We ran r²SCAN on Al<sub>3</sub>RhSc<sub>3</sub>Si<sub>2</sub> [P-62m] and found that its volume is 17.0 Å³/atom.

We ran r²SCAN on K2RuO4 [Pnma] and found that its net magnetic moment is 0.00 μB/atom.

We ran r²SCAN+rVV10 on the (100) facet of (C<sub>4</sub>H<sub>4</sub>N<sub>2</sub>)(C<sub>2</sub>I<sub>2</sub>) [P-1] and found that its surface energy is 0.17 J/m2.

We ran r²SCAN+rVV10 on LiNiSbO4 [Imma] and found that its density is 5.41 g/cm³, its energy above competing phases is 16 meV/atom and its cohesive energy is 4.63 eV/atom.

We ran HSE06 on BaSnF6 [R-3] and found that its calculated least direct gap is 7.92 eV.

We ran r²SCAN on YMnNi4 [F-43m, cubic] and found that its density is 7.68 g/cm³, its energy above competing phases is 15 meV/atom, its cohesive energy is 4.63 eV/atom and its states at Fermi level is 0.82 per eV per atom.

When the (0001) surface of TmMn6Sn6 [P6/mmm] is calculated with r²SCAN, the surface energy is 0.83 J/m2.

We ran r²SCAN+rVV10 on the stannite HgCu<sub>2</sub>SiTe<sub>4</sub>(102) surface [I-42m] and found that its surface energy is 0.48 J/m2.